DFT results

formula, space group, case, theory, remark, result
monoclinic Al2GaB2N5, "Cm, #8", shear strain of +3.6% between the [001] and [010] directions, B3LYP, -, calculated Eg (direct) 4.968 eV
orthorhombic Mo3WC4, "Pmm2, #25", -, r2SCAN meta-GGA, -, λ 0.177; electron mean free path at 300 K 22.19 nm
cubic Sn2Ti6O, "Fm-3m, #225", -, SG4, -, calculated bandgap 0.0 eV
monoclinic Co3NCl2I, "Pm, #6", -, rVV10, doubtful, lowest q = 0 optical phonon frequency ν_opt (minus sign if imaginary) 38.20 cm^-1